{"compound": "MnCuSb", "space_group": "I-4m2", "method": "GGA-PBE", "lattice constant a [Å]": 4.321, "lattice constant c [Å]": 6.056, "density [g/cm³]": 7.058, "mean distance to the nearest neighbour [Å]": 2.638, "shortest distance from Sb to its first shell of neighbours [Å]": 2.638, "longest distance from Sb to its first shell of neighbours [Å]": 2.638}
{"compound": "ordered Ge1.5Si1.5N4", "space_group": "Pm", "system": "-0.75% biaxial strain parallel to (001)", "method": "r²SCAN", "lattice constant a [Å]": 7.751, "lattice constant b [Å]": 2.971, "lattice constant c [Å]": 7.854, "density [g/cm³]": 4.369, "mean distance to the nearest neighbour [Å]": 1.761, "shortest distance from Si to its first shell of neighbours [Å]": 1.730}
{"compound": "AlGa2InO6", "space_group": "Cm", "method": "GGA-PBEsol", "lattice constant a [Å]": 12.24, "lattice constant b [Å]": 3.093, "lattice constant c [Å]": 6.042, "density [g/cm³]": 5.642, "mean distance to the nearest neighbour [Å]": 1.881, "β of the conventional cell [°]": 103.9}
{"compound": "VZnLiS4", "space_group": "I-4", "system": "under 0.5 GPa pressure", "method": "GGA-PBE", "lattice constant a [Å]": 5.630, "lattice constant c [Å]": 9.983, "density [g/cm³]": 2.640, "mean distance to the nearest neighbour [Å]": 2.229, "mean distance from the V site to its 4 nearest neighbours [Å]": 2.161}